When tetragonal perovskite PbTiO3 (-1.5% uniaxial strain along [110]) is calculated with DFT-PBE, the mean transverse strain is 0.766 %.

We ran DFT-PBEsol on InGaN2 (P3m1) (-3% uniaxial strain along [11-20]) and found that its mean transverse strain is 0.804 %.